Simulation summary

- CdGaSbTe in No. 160: HSE06 hybrid DFT mean atomic volume 31.9 Å³/atom
- Ba₃Sr₃S₂Te₂Se₂ in No. 10: SevenNet-0 (machine-learned potential) mean atomic volume 35.5 Å³/atom
- Ta6Mo5Co in Immm: r2SCAN meta-GGA mean atomic volume 16.2 Å³/atom
- CePdIn4 in Cmcm: GGA-PBEsol mean atomic volume 22.7 Å³/atom
- MgZn₃Ga₂P₂N₈ in No. 1: PET-OMAD-S+D3(BJ) (machine-learned potential) mean atomic volume 10.5 Å³/atom
- Al₂Ga₂N₃P in No. 6: GGA-PBEsol mean atomic volume 12.9 Å³/atom
- bismuth disulfide (BiS₂) in No. 12: r2SCAN+D3(BJ) mean atomic volume 24.0 Å³/atom
- Zn₂SnGeAs₄ in No. 82: HSE06 hybrid DFT mean atomic volume 24.0 Å³/atom
- MoRu₄Co in No. 187: r2SCAN meta-GGA mean atomic volume 13.5 Å³/atom
- GaAlNSb in Cc: MACE-MPA-0 (machine-learned potential) mean atomic volume 18.5 Å³/atom
- NaLuO₂ in No. 141: PET-OMAD-S+D3(BJ) (machine-learned potential) (remark: doubtful: it relaxed to a cell whose proportions differ from the given one's by over 8%) mean atomic volume 12.0 Å³/atom
- Ga₄Al₃InAs₄Sb₄ in No. 8: PET-OMAD-S (machine-learned potential) mean atomic volume 26.9 Å³/atom